First-principles data

r2SCAN+rVV10, averaged at 300 K predicts that Zr₂N₂ICl (space group C2/m, no. 12) has an average hole effective mass of 1.12 m_e.